{"formula": "Pd6 Se1 (210) surface", "sg": "Pnma", "xc": "r²SCAN+rVV10", "surface energy [J/m2]": 1.2}
{"formula": "BaInSn", "sg": "P63/mmc", "case": "(10-14) surface", "xc": "DFT-r2SCAN", "adsorption energy of whole CO2 in r2SCAN [eV]": -1.09}